With PBEsol, we obtain for Nb4W3Mo2 (P-3m1) a lowest q = 0 optical phonon frequency ν_opt (minus sign if imaginary) of 109.2 cm^-1, a phonon resistivity ρ_ph perpendicular to c at room temperature of 4.364 uOhm cm, a ρ_ph(300 K) along c of 5.335 uOhm cm, a λ_e-ph of 0.226 and an electron mean free path at room temperature of 18.44 nm.

Calculations on Cd3HgMn2Te6 (P3m1) with CAM-B3LYP (remark: not the ground state) yield a total magnetic moment per atom of 0.83 μB per atom.

Calculations on BaCa5Sr2Ta4O18 (P-6) with r2SCAN (remark: doubtful: the cell and its end members may not have kept one structure) yield a Ba3SrTa2O9–Ca3SrTa2O9 mixing energy (P63/m endmembers as reference) of -2.401 meV/atom.

Calculations on Cu2MgCl4 (P-42m) with MS-B86bl yield an atomic volume of 23.5 Å3/atom.